{"formula": "reaction ring-C6* → chain-C6* on Al/Ir-terminated IrAl(110)", "case": "chain-C6: a chain of bare carbon atoms, ring-C6: a ring of bare carbon atoms", "xc": "rev-vdW-DF2", "remark": "this method missed its lab check", "barrier height from the adsorbed reactant to the transition state [eV]": 0.62}
{"formula": "rutile TiO2 with 1 In for Ti and 1 Sb for Ti in 8 formula units", "case": "lowest arrangement found, stress-free, space group Cm, the ideal rutile cell's axes a ≤ b", "xc": "LDA", "remark": "the same calculation in r2SCAN+rVV10 missed its lab check; the cell is polar, so this may be a frozen ferroelectric's response; undoped rutile TiO2 comes out much too soft", "a-axis soft-mode frequency [cm⁻¹]": 78, "soft phonon frequency for polarization along b [cm⁻¹]": 78, "wavenumber of the soft transverse optical phonon polarised along c [cm⁻¹]": 98, "ratio of the soft-mode dielectric strength to the ionic permittivity along a": 0.17, "ratio of the soft-mode dielectric strength to the ionic permittivity along b": 0.17, "Δε_soft/ε_ion along c": 0.36}
{"formula": "amorphous InGaZnO4", "case": "O atom (neighbours Zn at 1.99 Å (which has 4 O), In at 2.15 Å (4 O), In at 2.18 Å (5 O), In at 2.34 Å (6 O); 1.94 Å from the defect) at an O vacancy (charge +2; the missing O was bonded to 2 In and 2 Zn; nearest metals Zn at 2.0 Å, In at 2.2 Å, In at 2.5 Å, Zn at 2.6 Å and Ga at 3.1 Å), 1 eV broadening, energy scale calibrated to ZnO's measured peak", "xc": "r2SCAN with half a core hole", "remark": "such values missed their lab check; a learned potential made the glass; includes a lasting rearrangement of the glass", "oxygen K-edge XAS onset (0.25 Mb cross-section threshold) [eV]": 531.40, "absorption-weighted mean photon energy ⟨E⟩ at the O K edge from 528 to 548 eV [eV]": 538.30, "O K-edge XAS peak position (1st of 2 peaks) [eV]": 533.0, "energy of the 2nd of 2 peaks in the O K-edge XANES [eV]": 538.6}
{"formula": "a-Al2O3 with an OH site density of 7.2 sites/nm²", "case": "reaction O-H* + WCl5 → O-WCl4* + HCl at a full inhibitor layer of aniline (bound by aniline + OH* → C6H6N* + H2O; 4.5 per nm²), less one molecule per cell,, simulation cell cross-section 1.11 nm²", "xc": "r2SCAN+rVV10", "remark": "not checked against measurements; a surface atom is drawn up, over an unknown barrier; one patch of a glass that a learned potential made; the slab has a lower form", "ΔE_rxn (separated reactants → adsorbed products) [eV]": 0.28, "reaction energy between isolated reactants and isolated products [eV]": 0.65}
{"formula": "substitutional Cl on one Al site 2.3 Å below the Al-terminated θ-CuAl2(001) surface", "case": "relaxed Cl position: off-site", "xc": "rev-vdW-DF2", "remark": "metastable, as a structure with a displaced host atom lies over 1 eV lower", "Cl height above the topmost atoms of the clean surface [angstrom]": -3.22, "displacement Δr of Cl from its nominal lattice site [angstrom]": 1.22, "r(Cl–nearest Al) [angstrom]": 2.40, "r(Cl–nearest Cu) [angstrom]": 2.81, "q_Bader(Cl) [e]": -1.03, "largest host-lattice atomic displacement u_max [angstrom]": 0.45}
{"formula": "methylated amorphous SiO2 (a model of SiOCH), with 2.8 Si-CH3 and 1.4 OH per nm²", "case": "TiCl4 adsorbed, 1.45 nm² cell", "xc": "transition-state theory on optB88-vdW//r2SCAN+rVV10", "remark": "not checked against measurements; one patch of a glass that a learned potential made; the slab may have a lower form", "Arrhenius parameter Ea of molecular desorption at 250 °C [eV]": 0.53, "log10(k_des/s⁻¹) for molecular desorption at 150 °C": 10.4, "log10(k_des/s⁻¹) for molecular desorption at 250 °C": 11.7, "log10(k_des/s⁻¹) for molecular desorption at 350 °C": 12.5, "log10(k_des/s⁻¹) for molecular desorption at 450 °C": 13.0}
{"formula": "orthorhombic CaGe", "sg": "Cmcm, no. 63", "case": "r2SCAN-optimized geometry with lattice parameters c < a < b", "xc": "PBEsol", "ballistic conductance per unit area across the (001) plane [×10¹⁵ S/m²]": 0.380, "ballistic conductance per unit area across the (100) plane [×10¹⁵ S/m²]": 0.261, "ballistic conductance per unit area across the (010) plane [×10¹⁵ S/m²]": 0.192, "ballistic conductance per unit area across the (110) plane [×10¹⁵ S/m²]": 0.265, "ballistic conductance per unit area across the (101) plane [×10¹⁵ S/m²]": 0.341, "ballistic conductance per unit area across the (011) plane [×10¹⁵ S/m²]": 0.362}
{"formula": "freestanding ZrO2 membrane with (100) faces and 6 cation layers, derived from the polar oIII polymorph (Pca2_1)", "case": "c as polar axis, peroxo groups on both surfaces from 2 additional O per 26 Å² on each", "xc": "r2SCAN+rVV10", "remark": "the same calculation in HSE06 missed its lab check; the k-mesh can miss a band edge", "IP (bulk VBM, average of both sides) [eV]": 9.00}
{"formula": "β-Sn4Ir", "case": "r2SCAN lattice parameters and atomic positions", "xc": "r²SCAN", "resistivity–mean free path product for transport along a, constant-λ approximation [×10⁻¹⁶ Ω m²]": 20.5, "product of bulk resistivity and electron mean free path for current along c, with constant mean free path [×10⁻¹⁶ Ω m²]": 28.3, "constant-mean-free-path ρλ (harmonic mean over the three principal axes) [×10⁻¹⁶ Ω m²]": 22.6}
{"formula": "organosilicate glass (SiCOH) with 25% of its bridges as Si-CH2-Si (Si32C16O48H32 model)", "case": "reaction Si-O + HBr → Si-Br + H-O of one molecule with one Si-O bond, attack at the Si of one SiO4 unit, 1.62 Å bond taken as typical, leaving O shared by 2 Si with a bridging angle of 144°", "xc": "r2SCAN+rVV10", "remark": "the glass is a bond-switching model; the attacked bond doesn't fully break", "change in zero-point energy from the isolated gas molecule and empty glass to the transition state [eV]": 0.12, "zero-point contribution to the energy of reaction (referenced to the isolated molecule and pristine glass) [eV]": 0.15}
{"formula": "unimolecular decomposition IrClBr3⁻ → Cl + IrBr3⁻ in vacuum", "xc": "ωB97M-V//ωB97X-D3(BJ)", "remark": "not checked against measurements; a ground state's spin is unsure", "dissociation energy (T = 0 K) [eV]": 3.29}
{"formula": "conversion of Ta(NH)Br3* to Ta(HBr)NBr2* on N-terminated ε-TaN(10-11)", "xc": "harmonic transition-state theory on optB88-vdW//rev-vdW-DF2", "remark": "the same calculation in rev-vdW-DF2 missed its lab check on barriers; only an estimate, as no saddle converged", "200 °C forward rate constant, log10(k/s⁻¹)": -8.8, "300 °C forward rate constant, log10(k/s⁻¹)": -4.9, "400 °C forward rate constant, log10(k/s⁻¹)": -2.2, "log10(k_−1/s⁻¹), reverse step, T = 300 °C": 7.4}
{"formula": "SiCl4 adsorbed on Co/Si-terminated CoSi2(110)", "xc": "detailed balance with unit sticking on r2SCAN+rVV10//rev-vdW-DF2", "remark": "the same calculation in rev-vdW-DF2 missed its lab check on binding energies", "log10(k_des/s⁻¹) at 200 °C": 10.9, "log10(k_des/s⁻¹) at 300 °C": 11.6, "log10(k_des/s⁻¹) at 400 °C": 12.1}
{"formula": "Al(Me-amd)(CH3)2 adsorbed on Al-terminated RuAl(100)", "case": "Me-amd: N,N'-dimethylacetamidinate", "xc": "rev-vdW-DF2", "shortest bond between an Al atom of the adsorbate and an Al atom of the surface [angstrom]": 2.58, "minimum adsorbate–surface Al–Ru distance [angstrom]": 2.69, "minimum adsorbate–surface C–Al distance [angstrom]": 2.18, "minimum adsorbate–surface N–Al distance [angstrom]": 2.02, "r_max(Al–C), adsorbate-internal bonds [angstrom]": 2.13, "length of the Al–N bond in the adsorbed state [angstrom]": 1.95}
{"formula": "β-Si3N4", "sg": "P6_3/m, no. 176", "case": "(Si_N + H_i) complex, 0 charge state, on the nitrogen site with 3 silicon neighbors between 1.73 and 1.74 Å", "xc": "r²SCAN", "remark": "such values missed their lab check", "initial-state N 1s core-level binding-energy shift relative to the perfect crystal, averaged over 2 atoms 2.7 Å from the defect center [eV]": -0.17, "initial-state N 1s core-level binding-energy shift relative to the perfect crystal, averaged over 2 atoms 2.8 Å from the defect center [eV]": -0.06, "initial-state N 1s core-level binding-energy shift relative to the perfect crystal, averaged over 2 atoms 3.1 Å from the defect center [eV]": 0.09, "initial-state N 1s core-level binding-energy shift relative to the perfect crystal, averaged over 2 atoms 3.3 Å from the defect center [eV]": -0.06, "N 1s XPS binding energy shift from the pristine host (initial-state approximation, one atom 3.8 Å away from the defect center) [eV]": 0.08, "initial-state N 1s core-level binding-energy shift relative to the perfect crystal, averaged over 2 atoms 4.3 Å from the defect center [eV]": 0.20}
{"formula": "boron-doped wurtzite Al0.67Sc0.33N (8.33% of cation sites)", "case": "(0001) film, -1% epitaxial strain, one Al28Sc16B4N48 SQS supercell", "xc": "r²SCAN", "remark": "not checked against measurements", "ε⊥^S (static, E ⊥ c)": 10.04, "static k value along c at fixed strain": 15.35}
{"formula": "the reaction cyclo[C(CH2CH3)(O)CHCHCHCH]* → CH3CH2C(O)CHCHCHCH* on Ni(111)", "xc": "RPBE//rev-vdW-DF2", "remark": "not checked against measurements", "reaction energy with each species adsorbed separately [eV]": -0.07}
{"formula": "the gas-phase reaction Se(nPr)Cl → SeCl + nPr", "xc": "a collision-limit estimate on ωB97M(2)//PBE0-D3(BJ)", "remark": "not checked against measurements", "log10 of an upper bound on the high-pressure rate constant in s⁻¹ at 200 °C": -10.6, "log10 of an upper bound on the high-pressure rate constant in s⁻¹ at 300 °C": -5.5, "log10 of an upper bound on the high-pressure rate constant in s⁻¹ at 400 °C": -1.9}
{"formula": "[Hf(OH)6]²⁻ + H2O2 ⇌ [Hf(O2)(OH)4(H2O)]²⁻ + H2O in water", "case": "ligand, in any protonation state: peroxide", "xc": "ωB97M-V/SMD//B3LYP-D4 with 12 explicit outer waters plus a DLPNO-CCSD(T) correction found without them", "remark": "not checked against measurements, and ωB97M-V/SMD's mean absolute error on binding constants is 1.8 log units; a structure keeps a stray imaginary mode", "log Keq at 25 °C": 6.8}
{"formula": "gaseous Sb(NH2)3", "case": "name: triamidoantimony", "xc": "ωB97M-V//ωB97X-D3(BJ)", "nitrogen 2p content of the orbital vacated by vertical electron removal [%]": 55, "antimony 5p content of the orbital vacated by vertical electron removal [%]": 26, "antimony 5s content of the orbital vacated by vertical electron removal [%]": 14, "rms radius of the hole orbital for vertical ionization [angstrom]": 1.9}
{"formula": "first intermediate in the aqueous cleavage of the Zr-N bond of Zr(OH)3-NH2 (a cluster model of the oxidised surface of a nitride of Zr) by HF2⁻", "case": "3 further explicit waters, etchant at 1 mol/L, a path on which the metal first binds the new group; at this point: with the bond whole and a new group other than water on the metal", "xc": "B3LYP-D4/C-PCM", "interatomic distance r(Zr-N) for the bond to the departing group [angstrom]": 2.421, "Zr–F bond distance (new bond) [angstrom]": 2.053, "∠(new ligand–central atom–leaving group) [°]": 79}
{"formula": "wurtzite AlN with B on 16.7% of the cation sites and Gd on 16.7% of the cation sites", "case": "stress-free, one quasi-random Al32B8Gd8N48 cell, single domain", "xc": "r2SCAN+rVV10", "piezoelectric tensor component e33 at fixed internal coordinates [C/m2]": -0.47, "internal-strain contribution to the piezoelectric constant e33 [C/m2]": 2.08, "C33 at fixed internal atomic coordinates [GPa]": 443}
{"formula": "the gas-phase addition Nb((CH3)3CN)(N(CH3)2)3 + H2 → NbH((CH3)3CNH)(N(CH3)2)3", "xc": "PW6B95-D3(BJ)//ωB97X-D3(BJ)", "remark": "not checked against measurements", "H(products) − H(reactants) at 298 K [kJ/mol]": 35.5}
{"formula": "the reaction TiCpCl3* + AlI2* → TiCpCl2* + AlClI2* on Al-terminated γ-TiAl(110)", "xc": "harmonic transition-state theory on RPBE//rev-vdW-DF2", "remark": "may include the slab's own magnetism; the saddle is only one stage's, and another may be higher; DFT didn't follow the whole path; further bonds break past the saddle", "log10 of the forward reaction rate per site in s⁻¹ at unit coverages and 200 °C": 7.3, "log10 of the forward reaction rate per site in s⁻¹ at unit coverages and 300 °C": 8.2, "log10 of the forward reaction rate per site in s⁻¹ at unit coverages and 400 °C": 8.8, "log10 of the site-normalized backward rate constant in s⁻¹ at unit coverages, 300 °C": 6.0}
{"formula": "hydrogen interstitial near the interface between monoclinic HfO2(001) and amorphous SiO2", "case": "4.4 Å into the amorphous SiO2 from interface 2, bonded to 1 O at charge +1, bonded to 1 Si at charge -1, Fermi level at the VBM of monoclinic HfO2, against H2 molecules", "xc": "r²SCAN", "remark": "one site in one model; not checked against measurements", "E_form(q = 0) [eV]": 2.32, "E_form(q = -1) [eV]": 4.17}
{"formula": "zinc-blende AlSb", "case": "Zr_Al defect", "xc": "HSE06", "remark": "this method missed its lab check", "most positive stable charge [e]": 1, "lowest stable defect charge state [e]": -1}
{"formula": "amorphous InGaZnO_x (In/Ga/Zn molar ratio 5/1/6)", "case": "O atom (bonded to 1 In, 1 Ga and 2 Zn; 2.59 Å from the defect) at an O vacancy holding one H (charge -1; as H on metal; the missing O was bonded to 1 In, 1 Ga and 1 Zn; nearest metals In at 1.7 Å, In at 2.0 Å, In at 2.3 Å, Zn at 2.3 Å and Zn at 3.7 Å)", "xc": "HSE06 on r2SCAN geometries", "remark": "such values missed their lab check; a learned potential made the glass; the structure isn't a minimum in HSE06; metals trap two of the electrons, and in HSE06 such forms are almost never as stable as charge +1; the sign means little, as η is near 1", "¹⁷O quadrupolar coupling constant C_Q [MHz]": 2.58}
{"formula": "a-Ta2O5 with an OH site density of 4.7 sites/nm²", "case": "reaction OH* + BuSH → SBu* + H2O (BuSH = butanethiol), 1.27 nm² slab cell, gas phase at 10 Pa", "xc": "transition-state theory on HSE06-D3(BJ)//r2SCAN+rVV10", "remark": "not checked against measurements; one patch of a glass that a learned potential made; the slab has a lower form", "Ea for desorption of the gaseous product (Arrhenius, 250 °C) [eV]": 0.57, "common logarithm of k_des in s⁻¹ for the volatile product at 250 °C": 10.5}
{"formula": "the gas-phase dissociation NbO(OMe)3⁺ → Nb(OMe)3⁺ + O", "xc": "ωB97M-V//ωB97X-D3(BJ)", "remark": "not checked against measurements", "dissociation energy (T = 0 K) [eV]": 3.80}
{"formula": "the reaction CH2CH2OH* → CHCH2OH* + H* on Ir(111)", "xc": "optB88-vdW//rev-vdW-DF2", "remark": "not checked against measurements", "reaction energy with each species adsorbed separately [eV]": -0.04}
{"formula": "Al(CH3CH(CH2)CH3)2Cl* → Al(CH3CH(CH2)CH3)Cl* + CH3CH(CH2)CH3* on the Al/Co-terminated CoAl(110) surface", "xc": "harmonic transition-state theory on RPBE//rev-vdW-DF2", "remark": "no saddle, as the path falls straight to the products", "200 °C forward rate constant, log10(k/s⁻¹)": 12.9, "300 °C forward rate constant, log10(k/s⁻¹)": 12.9, "400 °C forward rate constant, log10(k/s⁻¹)": 12.9, "log10 of the site-normalized backward rate constant in s⁻¹ at unit coverages, 300 °C": 7.7, "log10 of the reaction probability per gas-surface collision at 300 °C": -4.1}
{"formula": "gaseous BeMe", "case": "name: methylberyllium", "xc": "CCSD(T)//ωB97X-D3(BJ)", "remark": "not checked against measurements", "ionisation energy (vertical) [eV]": 7.86, "adiabatic IP [eV]": 7.85, "vertical electron affinity [eV]": 0.63, "adiabatic EA [eV]": 0.67, "first VDE of the corresponding monoanion [eV]": 0.66}